Computed values

At the RPA+rSE@PBEsol//r²SCAN+rVV10 level, MeNH2 adsorbed on α-cristobalite SiO2(101) with 4.9 single silanols per nm² (coverage 0.61 per nm², intact) (remark: the same calculation in CCSD(T)-corrected RPA+rSE missed its lab check) shows an adsorption energy (negative if bound) of -0.83 eV.
At the transition-state theory on ωB97M-V//r²SCAN+rVV10 level, the reaction [C6H6N]* + HfI4 → I* + [C6H6N]HfI3 at a full inhibitor layer of aniline (bound by aniline + OH* → C6H6N* + H2O; 4.2 per nm²) on a-HfO₂ slab with 6.7 surface OH per nm² (1.19 nm² cell, gas at 10 Pa) (remark: not checked against measurements; one patch of a glass that a learned potential made; with estimated vibrations) shows a Arrhenius activation energy of desorption of the gaseous product (250 °C) of 1.00 eV and a log10 of the rate constant of desorption of the gaseous product in s⁻¹ (250 °C) of 10.0.